Calculated properties

## fluorinated (-111) facet of m-HfO2 (θ_F = 18.3 nm⁻²), surface Hf atom (bonded to 3 O and 4 F, and to O of the adsorbate; 2.2 Å below the adsorbate-free surface's top heavy atom) beside intact adsorbed W(CO)6, coverage 0.76 per nm²
r2SCAN ΔSCF on r2SCAN+rVV10 geometries results
remark: its lab check passed, but had no case like this; the surface is metastable, as it has a lower form; a bond of the surface opens; less sure, as electrons probably drifted into a level that the hole pulls down; less sure for a transition metal in a compound
Hf 4f7/2 binding energy shift relative to the substrate peak: 0.90 eV
final-state component of the Hf 4f7/2 CLS (referenced to the substrate line): 0.08 eV